compound	symmetry	theory	bulk modulus [GPa]
monoclinic Al11Mg17Tl	#8	r2SCAN	53
Pt2Sn3	P63/mmc	r2SCAN	119
tetragonal Ir2MgZr2	#139	r2SCAN	141
cubic MgOSc3	#221	r2SCAN	90